DFT results

pyrite-type ZnSe$_2$ was studied in r²SCAN, where its phonon contribution to the Helmholtz free energy (T = 50 K) equals 24 meV per atom, its phonon contribution to the Helmholtz free energy (T = 100 K) equals 19 meV per atom, its phonon contribution to the Helmholtz free energy (T = 200 K) equals -5 meV per atom, its phonon contribution to the Helmholtz free energy (T = 298 K) equals -40 meV per atom, its phonon contribution to the Helmholtz free energy (T = 600 K) equals -192 meV per atom and its phonon contribution to the Helmholtz free energy (T = 1000 K) equals -453 meV per atom.